{"compound": "bare Ag(111) substrate", "system": "ordered monolayer of the alcohol C12H26O (R-OH → RO* + ½ H2, R = dodecyl), coverage 4.63 molecules nm⁻², 1 per surface cell", "method": "optB88-vdW on rev-vdW-DF2 geometries", "remark": "this kind of calculation missed its lab check; such changes were mostly too negative; noisy by about 0.05 eV", "change in work function on coating [eV]": -0.86}